First-principles data

Task: estimate the PBEsol+D3 result for ordered Cs₂Cd₀.₅Hg₀.₅Te₂ (space group I222) (remark: doubtful: it includes the strain energy of another functional's geometry).
Answer: ΔE_mix vs. Ibam Cs₂CdTe₂ and Ibam Cs₂HgTe₂ 0.374 meV/atom